Within HSE06, neutral H in an interstitial position in In2Ga4AlSb7 (space group No. 44) (28-atom supercell, elemental reference states) (remark: doubtful: it includes the strain energy of another functional's geometry) is found to have a formation energy E_f of 1.71 eV.

Y substituting for Sb in SnSb2Te4 (space group R-3m) (1 in 8) was studied in rVV10, where its substitutional energy equals -3.04 eV.

a Fe5Co2(10-11) slab (space group No. 166) (film 10.1 angstroms in thickness) was studied in EAM (force field), where its surface formation energy equals 2.02 J/m².

Within r2SCAN, a Sc2PdAu(110) slab (space group No. 123) (film 7.0 angstroms in thickness) is found to have a surface formation energy of 1.24 J/m².